Computed values

- ScY4N5 (I4/m), constrained to the ScIn4N5 lattice: PBEsol minimum optical phonon frequency ω_min at the Γ point (imaginary modes negative) 136.4 1/cm